Calculated properties

At the r2SCAN+rVV10 with HSE06 band edges level, Fm-3m BaF2(111) on Pnma LaAsTe(001) shows a VBM of the film relative to the substrate of -6.95 eV and a CBM of the film relative to the substrate of 1.43 eV.
According to r2SCAN+rVV10 with HSE06 band edges, hexagonal AlN(10-10)/tetragonal CsAgO(110) has a VBM of the film relative to the substrate of 1.53 eV and a CBM of the film relative to the substrate of 4.45 eV.